First-principles data

Crystal  System  Functional  Result
beryllium–scandium neutral-atom pair in isolation  energetically most favorable electronic state identified  scalar-relativistic r2SCAN  energy of the highest occupied orbital at an internuclear distance of 2.2 Å -3.75 eV
nitrogen–rhenium neutral-atom pair in isolation  energetically most favorable electronic state identified  scalar-relativistic r2SCAN  energy of the highest occupied orbital at an internuclear distance of 0.2 Å -3.72 eV; energy of the highest occupied orbital at an internuclear distance of 0.25 Å -3.69 eV; energy of the highest occupied orbital at an internuclear distance of 0.3 Å -3.74 eV; energy of the highest occupied orbital at an internuclear distance of 0.35 Å -4.11 eV; energy of the highest occupied orbital at an internuclear distance of 0.4 Å -4.41 eV; energy of the highest occupied orbital at an internuclear distance of 0.45 Å -4.48 eV
cesium–thallium neutral-atom pair in isolation  energetically most favorable electronic state identified  scalar-relativistic r2SCAN  energy of the highest occupied orbital at an internuclear distance of 2.6 Å -2.55 eV; energy of the highest occupied orbital at an internuclear distance of 2.8 Å -2.45 eV; energy of the highest occupied orbital at an internuclear distance of 3 Å -2.36 eV
oxygen–titanium neutral-atom pair in isolation  energetically most favorable electronic state identified  scalar-relativistic r2SCAN  energy of the highest occupied orbital at an internuclear distance of 0.125 Å -4.58 eV; energy of the highest occupied orbital at an internuclear distance of 0.15 Å -4.77 eV; energy of the highest occupied orbital at an internuclear distance of 0.2 Å -4.98 eV; energy of the highest occupied orbital at an internuclear distance of 0.25 Å -5.11 eV; energy of the highest occupied orbital at an internuclear distance of 0.3 Å -4.01 eV; energy of the highest occupied orbital at an internuclear distance of 0.35 Å -2.36 eV
sodium–rubidium neutral-atom pair in isolation  energetically most favorable electronic state identified  scalar-relativistic r2SCAN  energy of the highest occupied orbital at an internuclear distance of 0.2 Å -4.18 eV; energy of the highest occupied orbital at an internuclear distance of 0.25 Å -3.40 eV; energy of the highest occupied orbital at an internuclear distance of 0.3 Å -4.50 eV; energy of the highest occupied orbital at an internuclear distance of 0.35 Å -4.37 eV; energy of the highest occupied orbital at an internuclear distance of 0.4 Å -3.96 eV; energy of the highest occupied orbital at an internuclear distance of 0.45 Å -3.69 eV
cobalt–thallium neutral-atom pair in isolation  energetically most favorable electronic state identified  scalar-relativistic r2SCAN  energy of the highest occupied orbital at an internuclear distance of 0.35 Å -2.64 eV; energy of the highest occupied orbital at an internuclear distance of 0.4 Å -2.77 eV; energy of the highest occupied orbital at an internuclear distance of 0.45 Å -3.52 eV; energy of the highest occupied orbital at an internuclear distance of 0.5 Å -4.83 eV; energy of the highest occupied orbital at an internuclear distance of 0.6 Å -4.98 eV; energy of the highest occupied orbital at an internuclear distance of 0.7 Å -4.66 eV
calcium–zinc neutral-atom pair in isolation  energetically most favorable electronic state identified  scalar-relativistic r2SCAN  energy of the highest occupied orbital at an internuclear distance of 3 Å -3.52 eV; energy of the highest occupied orbital at an internuclear distance of 3.25 Å -3.61 eV
strontium–cadmium neutral-atom pair in isolation  energetically most favorable electronic state identified  scalar-relativistic r2SCAN  energy of the highest occupied orbital at an internuclear distance of 2.2 Å -3.12 eV; energy of the highest occupied orbital at an internuclear distance of 2.4 Å -2.93 eV; energy of the highest occupied orbital at an internuclear distance of 2.6 Å -2.77 eV; energy of the highest occupied orbital at an internuclear distance of 2.8 Å -3.20 eV; energy of the highest occupied orbital at an internuclear distance of 3 Å -3.26 eV; energy of the highest occupied orbital at an internuclear distance of 3.25 Å -3.33 eV